Calculated properties

trigonal Hf2NbSiC4 [P3m1], lattice parameters set to NbTi2SiC4 values
functional: DFT-PBEsol
lowest Γ-point phonon frequency excluding acoustic modes (imaginary reported as negative): 28.14 cm⁻¹

tetragonal RuCaSr2S6 [I4/m]
functional: DFT-HSE06
V/N: 22 Å3/atom